Calculated properties

crystal, symmetry, functional, computed direct band gap [eV]
GeSi3O8, Fmm2, HSE06@PBE, 6.741